DFT results

rev-vdW-DF2 gives an ordered monolayer of the sulfonic acid C6H6O3S (R-SO3H → RSO3* + H*, R = phenyl, H* on a surface anion) on unfunctionalized MgO(100) (molecules packed at 3.79 per nm², 2 to a cell) (remark: this kind of calculation missed its lab check) a d<sub>SAM</sub> (top uncoated-surface atom to top adsorbate atom, excl. H) of 7.1 angstrom.
rev-vdW-DF2 predicts that an ordered monolayer of the amine C8H19N (R-NH2 → RNH2*, R = octyl) on adsorbate-free Rh(111) surface (molecules packed at 5.36 per nm², 1 to a cell) (remark: this kind of calculation missed its lab check) has a d<sub>SAM</sub> (top uncoated-surface atom to top adsorbate atom, excl. H) of 12.2 angstrom.